HSE06 hybrid DFT predicts that W<sub>Si</sub><sup>0</sup> (next to 1 Mo, 4 Nb and 5 Si) in Nb<sub>2</sub>WMoSi<sub>8</sub> in Cmm2 (36-atom supercell, elemental reference states) (remark: doubtful: it includes the strain energy of another functional's geometry) has a defect formation energy of 2.9 eV.
SevenNet-l3i5 (machine-learned potential) gives V<sub>As</sub><sup>0</sup> (site 3 of 3) in Ga<sub>6</sub>AlAs<sub>5</sub>Sb<sub>2</sub> in I-4m2 (28-atom supercell, elemental reference states) a defect formation energy of 2.5 eV.
DFT (PBEsol) predicts that V<sub>Bi</sub><sup>0</sup> in CsBiO<sub>2</sub> in C2/c (32-atom supercell, elemental reference states) has a defect formation energy of 4.1 eV.
GAM gives a neutral Ge vacancy (next to 1 C) in SnGe2C in P-6m2 (32-atom cell, from the pure elements) (remark: doubtful: it includes the strain energy of another functional's geometry) a defect formation energy of 1.1 eV.
WC predicts that V<sub>Co</sub><sup>0</sup> (14-fold site) in Fe<sub>5</sub>Co<sub>6</sub>Si in Immm (24-atom supercell, elemental reference states) (remark: doubtful: it includes the strain energy of another functional's geometry) has a defect formation energy of 1.6 eV.
TM gives V<sub>Sc</sub><sup>0</sup> (12-fold site) in Sc<sub>6</sub>RuBi<sub>2</sub> in P-62m (27-atom supercell, elemental reference states) (remark: doubtful: it includes the strain energy of another functional's geometry) a defect formation energy of 2.4 eV.
r²SCAN+SOC gives V<sub>Ca</sub><sup>0</sup> in Ca<sub>2</sub>Pt<sub>3</sub>Zn in R-3m (24-atom supercell, elemental reference states) a defect formation energy of 2.2 eV.
OFR2 predicts that Pd<sub>Ga</sub><sup>0</sup> (4-fold site) in SrPdAuGa<sub>2</sub> in Cmme (30-atom supercell, elemental reference states) (remark: doubtful: it includes the strain energy of another functional's geometry) has a defect formation energy of 0.2 eV.